First-principles data

PdTe$_{5}$ in P2/m, no. 10 | HSE06 | volume: 29.1 Å³ per atom